Calculations on Cs₂HgSnTe₄ (I4̄2m, No. 121) with PBEsol-1/2 yield a band gap in PBEsol-1/2 of 1.34 eV.